DFT results

| Formula | System | Functional | Remark | Result |
|---|---|---|---|---|
| amorphous oxide of Ga and Zn in the atomic ratio 1:1 | metal with a share of the trapped electrons at an O vacancy holding one H (charge -1; with two electrons trapped on metals) | HSE06 on r2SCAN geometries | such values missed their lab check; a learned potential made the glass; some sites may ionize in a larger cell; some sites aren't minima in HSE06; some sites include a lasting rearrangement of the glass | size of the quadrupole coupling C_Q of ⁶⁷Zn (mean over 23 sites where that is Zn) 29.3 MHz; size of the quadrupole coupling C_Q of ⁶⁷Zn (lowest of 23 sites where that is Zn) 15.0 MHz; size of the quadrupole coupling C_Q of ⁶⁷Zn (highest of 23 sites where that is Zn) 56.6 MHz; scatter (1σ) of the size of the quadrupole coupling C_Q of ⁶⁷Zn (over 23 sites where that is Zn) 10.8 MHz; size of the quadrupole coupling C_Q of ⁶⁷Zn (mean over the 4 sites where it's bonded to 2 O) 46.0 MHz; size of the quadrupole coupling C_Q of ⁶⁷Zn (mean over the 18 sites where it's bonded to 3 O) 25.0 MHz |
| amorphous oxide with a metal composition of In:Ga:Zn = 5:1:6 | metal atom (of those within 4 Å) whose 1s level changes most at interstitial H (charge +1) | r²SCAN | such values missed their lab check; a learned potential made the glass; some sites aren't minima in HSE06; some sites include a lasting rearrangement of the glass | size of the quadrupole coupling C_Q of ⁶⁷Zn (mean over 17 sites where that is Zn) 23.0 MHz; size of the quadrupole coupling C_Q of ⁶⁷Zn (lowest of 17 sites where that is Zn) 10.3 MHz; size of the quadrupole coupling C_Q of ⁶⁷Zn (highest of 17 sites where that is Zn) 34.2 MHz; scatter (1σ) of the size of the quadrupole coupling C_Q of ⁶⁷Zn (over 17 sites where that is Zn) 7.0 MHz |
| amorphous In-Ga-Zn oxide (In:Ga:Zn = 1:4:1) | metal with a share of the trapped electrons at interstitial H (charge -1; with two electrons trapped on metals) | r²SCAN | such values missed their lab check; a learned potential made the glass; some sites may ionize in a larger cell; some sites include a lasting rearrangement of the glass; most sites are probably less stable than at charge +1 | size of the quadrupole coupling C_Q of ⁶⁷Zn (mean over 6 sites where that is Zn) 17.8 MHz; size of the quadrupole coupling C_Q of ⁶⁷Zn (lowest of 6 sites where that is Zn) 7.8 MHz; size of the quadrupole coupling C_Q of ⁶⁷Zn (highest of 6 sites where that is Zn) 25.3 MHz; scatter (1σ) of the size of the quadrupole coupling C_Q of ⁶⁷Zn (over 6 sites where that is Zn) 7.2 MHz |